[TPSS] BaPbSn2O6 in Pmm2, -3% biaxial strain in the (010) plane: harmonic average of the effective mass of holes over crystal directions = 1.320 m_0
[DFT (LDA)] CuBS2 in P21, under uniaxial strain of +1.5% in the [001] direction: harmonic average of the effective mass of holes over crystal directions = 1.675 m_0
[TPSS] TaScN2O in P4mm, pressurized to 10 GPa (remark: doubtful): harmonic average of the effective mass of holes over crystal directions = 0.485 m_0
[rev-vdW-DF2] Lu2CCl2 in R-3m, uniaxial ε_[1-100] = +2%, ε⊥ = 0 (remark: doubtful): harmonic average of the effective mass of holes over crystal directions = 0.948 m_0
[DFT-r2SCAN] TaLu2YO7 in Cmcm, +2.25% (001) biaxial strain: harmonic average of the effective mass of holes over crystal directions = 1.580 m_0, ΔE vs. the undeformed cell = 11.88 meV atom⁻¹, average in-plane stress (tensile positive) = 6.785 GPa
[DFT-r2SCAN] Na2CdMnCl6 in R3 (remark: doubtful): harmonic average of the effective mass of holes over crystal directions = 1.434 m_0
[DFT-r2SCAN] In2Ga5P6Sb in R3m (remark: doubtful: the gap is so narrow that the bands may be inverted): harmonic average of the effective mass of holes over crystal directions = 0.191 m_0
[DFT-PBEsol] SnTi2PbO6 in Amm2, uniaxial ε_[100] = -1.5%, ε⊥ = 0 (remark: doubtful): harmonic average of the effective mass of holes over crystal directions = 0.496 m_0
[r²SCAN+rVV10] NbBiO4 in Cmc21: harmonic average of the effective mass of holes over crystal directions = 1.532 m_0
[DFT-PBEsol] Ti3Al4O12 in R-3: harmonic average of the effective mass of holes over crystal directions = 1.045 m_0
[optB86b-vdW] CH2ClI in Pna21, pressurized to 4 GPa: harmonic average of the effective mass of holes over crystal directions = 1.306 m_0
[rVV10] C11H15CuCl2N2O2 in P1, pressurized to 2 GPa (remark: doubtful: the cell isn't fully relaxed): harmonic average of the effective mass of holes over crystal directions = 3.405 m_0
[r²SCAN+rVV10] C7H8Se in P21: harmonic average of the effective mass of holes over crystal directions = 3.007 m_0
[TM] Ti2SnSrO6 in R3, pressurized to 4 GPa: harmonic average of the effective mass of holes over crystal directions = 1.111 m_0
[PBEsol+D3(BJ)] KCsTeF6 in P312 (remark: doubtful): harmonic average of the effective mass of holes over crystal directions = 3.864 m_0
[DFT-r2SCAN] Cd2Mg2CsAs3 in Pmmm: harmonic average of the effective mass of holes over crystal directions = 0.340 m_0